{"formula": "BaZr(BO3)2", "sg": "R-3c", "xc": "r2SCAN meta-GGA", "phonon contribution to the Helmholtz free energy (T = 50 K) [meV atom⁻¹]": 92, "phonon contribution to the Helmholtz free energy (T = 100 K) [meV atom⁻¹]": 90, "phonon contribution to the Helmholtz free energy (T = 200 K) [meV atom⁻¹]": 80, "phonon contribution to the Helmholtz free energy (T = 298 K) [meV atom⁻¹]": 64, "phonon contribution to the Helmholtz free energy (T = 600 K) [meV atom⁻¹]": -18, "phonon contribution to the Helmholtz free energy (T = 1000 K) [meV atom⁻¹]": -177}
{"formula": "hexagonal close-packed Ru", "case": "temp. 600 K", "xc": "r2SCAN meta-GGA", "remark": "metallic, and in good metals electrons carry most of the heat; the lattice part leaves out scattering by electrons, so may be too high", "κ_lat [W/m·K]": 31, "kL (no isotope scattering) [W/m·K]": 40, "lattice contribution to the thermal conductivity with 100 nm grains [W/m·K]": 23, "lattice thermal diffusivity (D_lat) [mm²/s]": 10, "volumetric heat capacity at constant volume [MJ/(m³ K)]": 3.01, "mode-heat-capacity-weighted average anharmonic linewidth as a percentage of frequency": 0.43}
{"formula": "BaGe", "sg": "Cmcm", "xc": "r²SCAN with spin–orbit coupling", "remark": "The undoped crystal's own electrons and holes change the coefficient by 10 μV/K or more up to 10²⁰ per cm³ at 300 K, up to 10²¹ at 600 K and up to 10²¹ at 900 K, and the second set's often at heavier doping and lower temperature too. Those values, of which some even have their sign reversed, hang on the overlap, and on giving electrons and holes the same relaxation time. r2SCAN can close a real gap. HSE06 gives these bands no gap", "intrinsic carrier concentration ni at T = 300 K [cm^-3]": 3.2e+20, "intrinsic carrier concentration ni at T = 600 K [cm^-3]": 3.8e+20, "intrinsic carrier concentration ni at T = 900 K [cm^-3]": 4.8e+20}
{"formula": "BiScS3", "sg": "R3c", "xc": "r2SCAN meta-GGA", "highest polar LO phonon frequency [cm^-1]": 354}
{"formula": "monoclinic BaAgN", "sg": "No. 12", "case": "temp. 300 K", "xc": "r²SCAN+rVV10", "median phonon mean free path for heat conduction [nm]": 11, "median group velocity of heat-carrying phonons [km s⁻¹]": 1.5, "median lifetime of the phonons responsible for heat conduction [ps]": 6.7}
{"formula": "strontium sulfoapatite (Sr10(PO4)6S)", "case": "electrons in the conduction band", "xc": "HSE06 with spin–orbit coupling", "thermoelectric power at 600 K and a carrier density of 1e+18 cm⁻³ [μV/K]": -568, "thermoelectric power at 600 K and a carrier density of 1e+19 cm⁻³ [μV/K]": -371, "thermoelectric power at 600 K and a carrier density of 1e+20 cm⁻³ [μV/K]": -187, "thermoelectric power at 600 K and a carrier density of 1e+21 cm⁻³ [μV/K]": -50}
{"formula": "rhombohedral Rb2BaMo2O8", "sg": "No. 166", "case": "electrons in the conduction band", "xc": "HSE06 with spin–orbit coupling", "thermoelectric power at 300 K and a carrier density of 1e+18 cm⁻³ [μV/K]": -693, "thermoelectric power at 300 K and a carrier density of 1e+19 cm⁻³ [μV/K]": -495, "thermoelectric power at 300 K and a carrier density of 1e+20 cm⁻³ [μV/K]": -299, "thermoelectric power at 300 K and a carrier density of 1e+21 cm⁻³ [μV/K]": -117}
{"formula": "half-Heusler TiCoSb", "xc": "r2SCAN meta-GGA", "phonon contribution to the Helmholtz free energy (T = 50 K) [meV atom⁻¹]": 39, "phonon contribution to the Helmholtz free energy (T = 100 K) [meV atom⁻¹]": 37, "phonon contribution to the Helmholtz free energy (T = 200 K) [meV atom⁻¹]": 23, "phonon contribution to the Helmholtz free energy (T = 298 K) [meV atom⁻¹]": 0.0, "phonon contribution to the Helmholtz free energy (T = 600 K) [meV atom⁻¹]": -114, "phonon contribution to the Helmholtz free energy (T = 1000 K) [meV atom⁻¹]": -325}
{"formula": "orthorhombic TlSrVO4", "sg": "No. 19", "xc": "r2SCAN meta-GGA", "clamped-ion dielectric permittivity ε(∞)": 4.18, "ε_ionic": 12.1, "real part of the refractive index": 2.05, "linear birefringence": 0.069, "optical reflectivity at photon energies below Eg": 0.118, "electronic polarizability [Å³ per formula unit]": 13.7}
{"formula": "Ta4Nb", "sg": "I4/m", "xc": "PBEsol with spin–orbit coupling", "superconducting energy gap [meV]": 1.5, "relative spread of the superconducting gap [%]": 22, "London penetration length [nm]": 37, "superconducting coherence length [nm]": 38, "Sommerfeld constant γ including the electron-phonon factor (1 + λ) [mJ/(K² mol of formula units)]": 32, "spin-summed Fermi-level DOS [per eV per atom]": 1.34}
{"formula": "monoclinic La2O2(SeO3)", "sg": "No. 7", "xc": "r2SCAN meta-GGA", "largest longitudinal piezoelectric stress constant [C/m²]": 1.31, "maximum d33 over all directions [pC/N]": 15.9, "max. longitudinal piezo voltage constant g [mV m/N]": 84.8, "thin-film piezo coefficient e31f (max.) [C/m²]": 0.93}
{"formula": "monoclinic SbS2", "sg": "No. 12", "case": "positive charge carriers (holes)", "xc": "r²SCAN with spin–orbit coupling", "remark": "The undoped crystal's own electrons and holes change the coefficient by 10 μV/K or more up to 10¹⁹ per cm³ at 900 K, and the second set's often at heavier doping and lower temperature too. Those values hang on the gap, and on giving electrons and holes the same relaxation time. r2SCAN usually makes a gap too narrow. HSE06 gives these bands a gap of 1.34 eV", "peak thermoelectric power factor per relaxation time at 300 K [×10¹⁰ W/(m K² s)]": 32, "peak thermoelectric power factor per relaxation time at 600 K [×10¹⁰ W/(m K² s)]": 65, "peak thermoelectric power factor per relaxation time at 900 K [×10¹⁰ W/(m K² s)]": 81}